a-Ga-Zn-O (cation ratio Ga:Zn = 1:1), Zn atom (bonded to 4 O; 3.07 Å from the defect) at an O vacancy (charge 0; the missing O was bonded to 2 Ga and 1 Zn; nearest metals Ga at 1.4 Å, Zn at 1.8 Å, Ga at 2.0 Å, Zn at 3.1 Å and Zn at 3.2 Å) by r²SCAN (remark: not checked against measurements; a learned potential made the glass; with the core hole its sign may differ) → initial-state zinc 1s core-electron binding energy minus its mean value in the film without defects 0.16 eV, initial-state contribution to the Zn 1s binding energy shift, referenced to the same atom with no defect present 0.36 eV
a-Ga-Zn-O (cation ratio Ga:Zn = 1:5), Zn atom (bonded to 3 O and 1 H; to 4 O without the defect; 1.71 Å from the defect) at interstitial H (charge -1; as H on metal; nearest metals Zn at 1.6 Å, Zn at 1.7 Å, Zn at 2.5 Å, Zn at 3.0 Å and Ga at 3.0 Å) by r²SCAN (remark: not checked against measurements; a learned potential made the glass; usually not the lowest form at this charge; includes a lasting rearrangement of the glass; without the cell's charged background, about 0.2 eV higher per unit of positive charge; with the core hole its sign may differ) → initial-state zinc 1s core-electron binding energy minus its mean value in the film without defects 0.47 eV, initial-state contribution to the Zn 1s binding energy shift, referenced to the same atom with no defect present 0.30 eV
amorphous In-Ga-Zn oxide (In:Ga:Zn = 2:1:3), Zn atom (neighbours O at 1.92, 1.93, 2.05 and 2.12 Å; nearest metal Ga at 2.78 Å; 3.74 Å from the defect) at an O vacancy (charge +2; the missing O was bonded to 2 Ga and 2 Zn; nearest metals Ga at 1.9 Å, Zn at 2.4 Å, Ga at 2.4 Å, Zn at 2.5 Å and Zn at 3.6 Å) by r²SCAN (remark: not checked against measurements; a learned potential made the glass; includes a lasting rearrangement of the glass; without the cell's charged background, about 0.2 eV higher per unit of positive charge; with the core hole its sign may differ) → initial-state zinc 1s core-electron binding energy minus its mean value in the film without defects 0.32 eV, initial-state contribution to the Zn 1s binding energy shift, referenced to the same atom with no defect present 0.76 eV
amorphous In-Ga-Zn-O (In:Ga:Zn = 1:3:6), Zn atom (bonded to 4 O; 3.28 Å from the defect) at an O vacancy holding one H (charge +1; as H on metal; the missing O was bonded to 1 Ga and 3 Zn; nearest metals Zn at 1.8 Å, Zn at 1.8 Å, Zn at 2.7 Å, Zn at 2.9 Å and Ga at 2.9 Å) by r²SCAN (remark: not checked against measurements; a learned potential made the glass; includes a lasting rearrangement of the glass; without the cell's charged background, about 0.2 eV higher per unit of positive charge; with the core hole its sign may differ) → initial-state zinc 1s core-electron binding energy minus its mean value in the film without defects 0.01 eV, initial-state contribution to the Zn 1s binding energy shift, referenced to the same atom with no defect present -0.05 eV